Simulation summary

* bare Ru(0001), intact adsorbed thiophene, coverage 0.99 per nm²: r2SCAN on r2SCAN+rVV10 geometries (remark: at best metastable, as a reacted form is lower) work function with the adsorbate 4.16 eV
* Mo(110) slab with a p(2×1) array of O adatoms in threefold-coordinated hollows (½ monolayer), reacted hexafluoroacetylacetone (enol) (split into C5HF6O2 (on Mo) and H (on O)), adsorbed at an areal density of 0.89/nm²: r2SCAN on r2SCAN+rVV10 geometries (remark: other products may be lower) work function with the adsorbate 5.05 eV
* bare (110) face of RuAl, reacted XeF2 (split into Xe (on Ru), F (on Al) and F (on Al and Ru)), adsorbed at an areal density of 1.00/nm²: r2SCAN on r2SCAN+rVV10 geometries (remark: other products may be lower) work function with the adsorbate 4.63 eV
* adsorbate-free Cu(111), adsorbed atomic N, adsorbed at an areal density of 1.14/nm²: r2SCAN on r2SCAN+rVV10 geometries work function with the adsorbate 5.09 eV
* adsorbate-free Ir(111), reacted B2H6 (split into B2H3 (on Ir) and 3 × H (on Ir)), adsorbed at an areal density of 0.98/nm²: r2SCAN on r2SCAN+rVV10 geometries (remark: other products may be lower) work function with the adsorbate 5.19 eV
* clean C54-TiSi₂(001) slab, intact adsorbed SiH2Cl2, adsorbed at an areal density of 0.64/nm²: r2SCAN on r2SCAN+rVV10 geometries (remark: the thin slab distorts; the surface is metastable, as it has a lower form; at best metastable, as a reacted form is lower) work function with the adsorbate 4.53 eV
* adsorbate-free W(110), adsorbed product of the step SiH4 → SiH3* + H*, adsorbed at an areal density of 0.88/nm²: r2SCAN on r2SCAN+rVV10 geometries (remark: the product may have lower forms) work function with the adsorbate 4.75 eV
* bare NiAl(110), reacted GaEt3 (split into C4H10Ga (on Al and Ni) and C2H5 (on Al and Ni)), coverage 1.08 per nm²: r2SCAN on r2SCAN+rVV10 geometries (remark: other products may be lower) work function with the adsorbate 4.13 eV